First-principles data

Q: What does HSE06 give for a (01-18)-oriented surface of rhombohedral Sr4AgF10 (R-3m) (F-terminated, with F and Sr beneath, from the bulk band edges)?
A: The electron affinity is 5.19 eV.

Q: What does HSE06 give for a (0001)-oriented surface of rhombohedral LaIr3Si7 (R-3c) (terminated by 3 Si, with Ir3Si beneath, from the bulk band edges)?
A: The electron affinity is 4.61 eV.